First-principles data

When oxygen diffusing interstitially in TaSi2 (P6222) (rate-limiting transition state for 3D diffusion, O with 2 Si and 1 Ta neighbors) is calculated with DFT (r2SCAN), the lower vibrational energy ħω of O perpendicular to the migration path (host atoms fixed) is 72 meV and the higher O vibrational frequency ħω normal to the jump path in a rigid host lattice is 85 meV. We ran DFT (r2SCAN) on interstitial O in CoSi2 (Fm-3m) (another low site, O next to 2 Si and 2 Co, 1.33 Å from the nearest ideal Si site) and found that its smallest ħω of the three localized O modes in a rigid host lattice is 18 meV, its ħω_2 of O in the frozen host (ω_1 ≤ ω_2 ≤ ω_3) is 62 meV and its highest O vibrational frequency ħω in the rigid-lattice approximation is 108 meV.